DFT results

Calculations on the etch step (*Si)(*SiH)Si(OH)2 + H2O(g) + NH3(g) → (*Si)Si(OH)3 + *SiH2 + NH3(g) (H2O breaking the Si-Si chain bond, with NH3 as the proton's relay; once the site has reacted with 1 H2O) on Si(110):H (1 H per top Si) (in-plane cell area of 1.25 nm²) with r2SCAN+rVV10 (remark: other bonds change too) yield a ZPE correction to the reaction energy (separated reactants → separated products) of 0.03 eV.